DFT results

Compound, Symmetry, Method, Result
Hf2N2Ni, I4/mmm, r2SCAN, shear modulus μ 152 GPa; elastic modulus 382 GPa
AsLaTe, Pnma, r2SCAN+D4, ΔHf -1.5 eV/atom